First-principles data

Within optB88-vdW//r²SCAN+rVV10, the reaction O-[C6H12BO2]* + Hf(NMe2)4 → O-Hf(NMe2)3* + [C6H12BO2]NMe2 (Hf(NMe2)4 = tetrakis(dimethylamido)hafnium) at a full inhibitor layer of pinacolborane (bound by HBpin + H* → BC6H12O2* + H2; 3.3 per nm²), less one molecule per cell, on amorphous HfO2 with 6.7 OH/nm² (1.19 nm² supercell) (remark: not checked against measurements; from a constrained structure, not a true saddle; one patch of a glass that a learned potential made; the true top may be higher) is found to have a transition-state energy relative to the separated reactants of 0.20 eV and a barrier height measured from the adsorbed state of 1.50 eV.